First-principles data

Q: What does ωB97M-V/SMD//B3LYP-D4 with no outer waters give for aqueous [Hf(C4H3O5)(OH)3]²⁻ (distorted octahedral, singlet, ligand bound by 1 alcohol O and 2 carboxyl O; ligand, in any protonation state: L-malate)?
A: The Wiberg bond order between hafnium and the ligand's alcohol oxygen is 0.63, the lowest Hf–O(carboxyl) Wiberg bond index is 0.37, the Hf–O(ligand carboxyl) Wiberg bond order (max.) is 0.39, the smallest Hf–O(hydroxide) Wiberg bond index (WBI) is 0.74 and the max. WBI(Hf–OH) is 0.77.